Computed values

Task: estimate the GGA-PBEsol result for NaRhTe₂ (space group R3̄m) (remark: without LO-TO splitting).
Answer: highest zone-center phonon frequency 208 cm⁻¹

Q: What does SevenNet-0 (machine-learned potential) give for Heusler VRu₂Si (at 2.5 GPa) (remark: not the ground state; without LO-TO splitting)?
A: The highest zone-center phonon frequency is 247 cm⁻¹.

Task: estimate the GGA-PBEsol result for Cs2RbInF6 (space group R-3) (remark: without LO-TO splitting).
Answer: highest zone-center phonon frequency 475 cm⁻¹

Q: What does GFN1-xTB (tight binding) give for In₅As₄Sb (space group I4̄m2) ([001] axis strained uniaxially by +0.8%) (remark: without LO-TO splitting)?
A: The highest zone-center phonon frequency is 234 cm⁻¹.